Formula	System	Theory	Remark	Polarisation along the film normal at mid-thickness as a proportion of its bulk value [%]
a shorted capacitor of polar (Pca21) Hf0.5Zr0.5O2 (001) between N-ended TiN(111) electrodes	8 cation planes thick, ordered alloy, rock-salt TiN strained to fit the film, abrupt single-domain model, polarization counted from cubic fluorite, with 1/2 O removed for each outermost cation at its top interface, polarized toward the top interface	r²SCAN+rVV10	not checked against measurements; an electrode reconstructed	109
shorted FeCAP made of (001)-oriented Pca21 ZrO<sub>2</sub> and W(110) electrodes	8 cation planes thick, bcc W strained to fit the film, abrupt single-domain model, polarization counted from cubic fluorite, with 1/2 O removed for each outermost cation at its top interface, polarized away from the top interface	r²SCAN+rVV10	not checked against measurements	109
MFM capacitor at 0 V (ferroelectric: Pca21 Hf<sub>0.5</sub>Zr<sub>0.5</sub>O<sub>2</sub> (111), both electrodes: Rh (111))	6 cation planes thick, ordered alloy, fcc Rh strained to fit the film, abrupt single-domain model, polarization counted from cubic fluorite, with 1/2 O removed and 1/2 F added for each outermost cation at its top interface, polarized toward the top interface	r²SCAN+rVV10	not checked against measurements	100